DFT results

| Crystal | Symmetry | Case | Method | Result |
|---|---|---|---|---|
| WTaS₄ | P6̄m2 | - | LDA (VWN) | density of states within about 0.2 eV of the Fermi energy 0.390 states/eV per atom |
| Ga₂S₂Te | I4/mmm | - | r²SCAN | density of states within about 0.2 eV of the Fermi energy 0.643 states/eV per atom |
| NiRuSi₄ | R3̄m | - | r²SCAN | density of states within about 0.2 eV of the Fermi energy 0.324 states/eV per atom |
| antifluorite SnMg₂ | Fm3̄m | strained +1.5% in shear between [001] and [110] | optB88-vdW | density of states within about 0.2 eV of the Fermi energy 0.078 states/eV per atom; elastic strain energy 0.604 meV atom⁻¹; shear component of the stress tensor 0.480 GPa |
| SnCuLu | P6₃mc | +0.8% (101̄0) biaxial strain | r²SCAN | density of states within about 0.2 eV of the Fermi energy 0.129 states/eV per atom; elastic strain energy 1.045 meV atom⁻¹; mean in-plane normal stress in the tension-positive convention 1.311 GPa |
| Al₆Ni | R3̄m | -3.6% biaxial strain parallel to (0001), zero out-of-plane strain | GGA-PBEsol | density of states within about 0.2 eV of the Fermi energy 0.372 states/eV per atom; elastic strain energy 30.96 meV atom⁻¹; mean in-plane normal stress in the tension-positive convention -10.05 GPa |
| Cu3Al5 | Pm | -1% uniaxial strain along [100] | GGA-PBE | density of states within about 0.2 eV of the Fermi energy 0.299 states/eV per atom; uniaxial tensile stress (negative in compression) -1.526 GPa |
| AlTiN₂ | P4̄m2 | - | TPSS | density of states within about 0.2 eV of the Fermi energy 0.557 states/eV per atom; mean magnitude of the group velocity on the Fermi surface 3.108 10⁵ m/s |